First-principles data

At the a mean-field microkinetic model on r2SCAN+rVV10//rev-vdW-DF2 (worse than guessing on published processes) level, thermal ALD of Rh on Rh(111) from Rh(CH2CHCH2)(CO)2, then (CH3)3CNH2 (doses: 10 Pa for 2 s then 100 Pa for 10 s, with 5 s purges) (remark: this model missed its lab check; the model has no sink for the precursor's carbon, so any that stays limits growth; the slab's lower magnetic state isn't used; no growth of Rh, with solid C favoured; that may be false, as this functional puts deposition too far uphill) shows a net Rh growth per cycle (200 °C) of 0.074 atoms/nm².

According to a mean-field microkinetic model on r2SCAN+rVV10//rev-vdW-DF2 (worse than guessing on published processes), an ABC-type thermal ALD process (A = RhF6, B = SiH4, C = H2) for RhSi on Si-terminated RhSi(011) in the MnP structure (lattice constants b < a < c) (doses: 10 Pa for 2 s then 100 Pa for 10 s then 100 Pa for 10 s, with 5 s purges) (remark: this model missed its lab check; some by-products' volatility is assumed; saturation is unsure, as dense layers rebuild the surface; self-limited growth; the amount may depend on the film's assumed reach; the outcome rests on a by-product's vapour pressure, which is very unsure) has a net Rh growth per cycle (200 °C) of 8.8 atoms/nm² and a net Si growth per cycle (200 °C) of 12 atoms/nm².